First-principles data

the gas-phase protolysis MoHCl4 + H2 → MoH2Cl3 + HCl
functional: ωB97X-D3(BJ)
distance between the newly bonded Mo and H atoms in the first product: 1.64 Å
first-product Mayer bond order for the newly created Mo–H bond: 0.83
net atomic charge of Mo in the first product by Hirshfeld partitioning: 0.56 e
length of the newly formed H–Cl bond in the second product: 1.28 Å
second-product Mayer bond order for the newly created H–Cl bond: 0.99